Calculated properties

first saddle point on the reaction path for Zr–O bond rupture by H3PO4 in water-solvated Zr(OH)3-OZr(OH)3 (cluster model for ZrO2), no further explicit waters, etchant at 1 mol/L, a path on which the metal first binds the new group; at this point: Zr-O forms | B3LYP-D4/C-PCM | distance between the central Zr and the leaving O 1.972 Å | modulus of the imaginary frequency ωi 90 cm^-1 | incipient Zr–O bond length 3.149 Å | attack angle relative to the bond to the leaving group 80 deg